Computed values

r²SCAN predicts that CoNiCuGe2 (Pmma) has a compression modulus of 156 GPa.
r²SCAN predicts that the 99Ru Mössbauer parameters of IrRu$_5$Nb$_6$ (Cm) has an average isomer shift relative to Ru metal of 0.02 mm/s.
r²SCAN gives In$_2$Ti$_5$Mg (Amm2) a fractional change in magnetic moment per fractional change in volume of 0.62 and a bulk modulus of elasticity of 91.8 GPa.
HSE gives Co2NiPt (Pmm2) a calculated energy band gap of 0.00 eV.